Simulation summary

| Compound | System | Theory | Remark | ⟨ICOHP⟩ of Br–Mo bonds, added Br bound to 2 Mo [eV] | avg. Br-Mo bond order from ICOBI, added Br on 2 Mo |
|---|---|---|---|---|---|
| Br adsorbed on clean Mo(211), coverage 2.1 nm⁻² | 0.97 nm² supercell | r²SCAN+rVV10 | from a provisional projection; its electronic state is in doubt; r2SCAN+rVV10's magnetism here may be an artefact | -2.55 | 0.41 |